{"formula": "Fm-3m InTe(111) on P-3m1 CaZn2P2(10-11)", "xc": "r2SCAN+rVV10", "remark": "this method failed a lab check: work of separation", "work of separation W_sep [J/m2]": 0.49}
{"formula": "tetragonal CuAlSe2(110) with a cubic AlP(110) overlayer, lattice match 2", "xc": "HSE06", "remark": "this method missed its lab check", "valence band step from the substrate to the film [eV]": -0.34, "conduction band step from the substrate to the film [eV]": -0.38}
{"formula": "Cu2WS4 on antimonene", "xc": "HSE06 with r2SCAN's spin-orbit shift", "theoretical Eg(bottom layer) [eV]": 1.466, "theoretical Eg(top layer) [eV]": 2.485}
{"formula": "cubic Ca(100) deposited on cubic NbN(100)", "xc": "r2SCAN+rVV10", "work of separation W_sep [J/m2]": 1.28, "closest atomic contact across the interface [Å]": 2.39, "contact potential difference [eV]": -0.40}
{"formula": "rhombohedral PtCoO2(0001) contact on monoclinic Lu2WO6(001)", "xc": "r2SCAN+rVV10 with HSE06 band edges", "remark": "this method failed a lab check: a barrier's change between two metals on one substrate", "n-SBH [eV]": 1.44, "p-SBH [eV]": 3.30}
{"formula": "Cr(110)/LaInO3(010) interface", "xc": "r2SCAN+rVV10", "remark": "the interface didn't stay intact", "interface spacing [Å]": 1.12}
{"formula": "F-43m InSb(110) on P42/mnm MgF2(110)", "xc": "r2SCAN+rVV10 with HSE06 band edges", "valence band step from the substrate to the film [eV]": 6.42, "conduction band step from the substrate to the film [eV]": -3.12}
{"formula": "Im-3m Ta(110) on Fd-3m Si(110)", "xc": "r2SCAN+rVV10", "closest atomic contact across the interface [Å]": 2.49, "interface dipole potential [eV]": -0.03}
{"formula": "Al0.875Ga0.125As0.5P0.5/Al0.375Ga0.625As0.25P0.75 heterojunction (substrate: GaP(001))", "xc": "HSE06 with spin–orbit coupling", "conduction band step from the first layer to the second layer [eV]": 0.257, "valence band step from the second layer to the first layer [eV]": -0.122, "theoretical Eg(first layer) [eV]": 1.848, "theoretical Eg(second layer) [eV]": 1.983}
{"formula": "3C-SiC(001)–AuGa2 interface", "xc": "r2SCAN with HSE06 band edges", "remark": "this method failed its lab check", "n-SBH [eV]": 0.56, "p-SBH [eV]": 1.67}
{"formula": "ZnO(0001)–NbNi3 interface", "xc": "r2SCAN", "interface energy per unit area [J/m2]": 1.53}
{"formula": "hexagonal TaSi2(10-10) deposited on monoclinic Nb2O5(001)", "xc": "r2SCAN+rVV10", "remark": "this method failed a lab check: work of separation", "work of separation W_sep [J/m2]": 1.84}